Computed values

## tetragonal lanthanum dicarbide
PBEsol, quasi-harmonic to first order results
mean linear thermal expansion at 300 K by PBEsol: 9.3 10⁻⁶/K
mean linear thermal expansion from 300 to 1000 K by PBEsol: 10.2 10⁻⁶/K
mean Grüneisen parameter at 300 K by PBEsol: 1.35
thermal pressure coefficient at 300 K by PBEsol: 2.67 MPa/K

## cobalt monoboride (CoB) [Pnma, #62]
PBEsol, quasi-harmonic to first order results
mean linear thermal expansion at 300 K by PBEsol: 7.2 10⁻⁶/K
mean linear thermal expansion from 300 to 1000 K by PBEsol: 9.1 10⁻⁶/K
mean Grüneisen parameter at 300 K by PBEsol: 1.74
thermal pressure coefficient at 300 K by PBEsol: 6.90 MPa/K

## cubic Laves phase Co2Lu
PBEsol, quasi-harmonic to first order results
mean linear thermal expansion at 300 K by PBEsol: 11.3 10⁻⁶/K
mean linear thermal expansion from 300 to 1000 K by PBEsol: 11.6 10⁻⁶/K
mean Grüneisen parameter at 300 K by PBEsol: 1.59
thermal pressure coefficient at 300 K by PBEsol: 4.62 MPa/K

## takedaite (calcium orthoborate)
PBEsol, quasi-harmonic to first order results
mean linear thermal expansion at 300 K by PBEsol: 17.5 10⁻⁶/K
mean linear thermal expansion from 300 to 1000 K by PBEsol: 19.1 10⁻⁶/K
mean Grüneisen parameter at 300 K by PBEsol: 1.68
thermal pressure coefficient at 300 K by PBEsol: 4.18 MPa/K

## cobalt dioxide (CoO2) [Pnnm, #58]
PBEsol, quasi-harmonic to first order results
mean linear thermal expansion at 300 K by PBEsol: 6.7 10⁻⁶/K
mean linear thermal expansion from 300 to 1000 K by PBEsol: 8.4 10⁻⁶/K
mean Grüneisen parameter at 300 K by PBEsol: 1.26
thermal pressure coefficient at 300 K by PBEsol: 4.31 MPa/K

## LaCuO2 [P63/mmc]
PBEsol, quasi-harmonic to first order results
mean linear thermal expansion at 300 K by PBEsol: 3.0 10⁻⁶/K
mean linear thermal expansion from 300 to 1000 K by PBEsol: 4.0 10⁻⁶/K
mean Grüneisen parameter at 300 K by PBEsol: 0.50
thermal pressure coefficient at 300 K by PBEsol: 0.98 MPa/K

## ordered Ba0.5Ca0.5LaOF3 [P4mm, #99]
PBEsol, quasi-harmonic to first order results
mean linear thermal expansion at 300 K by PBEsol: 18.2 10⁻⁶/K
mean Grüneisen parameter at 300 K by PBEsol: 2.10
thermal pressure coefficient at 300 K by PBEsol: 4.85 MPa/K
thermal expansion along a at 300 K by PBEsol: 19.1 10⁻⁶/K
thermal expansion along b at 300 K by PBEsol: 19.1 10⁻⁶/K
thermal expansion along c at 300 K by PBEsol: 16.4 10⁻⁶/K

## YCoC [P42/mmc]
PBEsol, quasi-harmonic to first order results
mean linear thermal expansion at 300 K by PBEsol: 4.6 10⁻⁶/K
mean linear thermal expansion from 300 to 1000 K by PBEsol: 5.6 10⁻⁶/K
mean Grüneisen parameter at 300 K by PBEsol: 0.84
thermal pressure coefficient at 300 K by PBEsol: 1.94 MPa/K
thermal expansion along a at 300 K by PBEsol: -0.5 10⁻⁶/K
thermal expansion along b at 300 K by PBEsol: -0.5 10⁻⁶/K